HLE17 predicts that a (001)-cut slab of ScIrAl2 (thickness ≈ 14 Å, indices referred to the ordered cell, Ga substituted for the outermost Al) has an E_vac − EF of 4.84 eV. mBEEF predicts that a (101)-oriented tetragonal BaCo2B2 surface [I4/mmm] (13.7 Å thick film) has an E_vac − EF of 3.80 eV.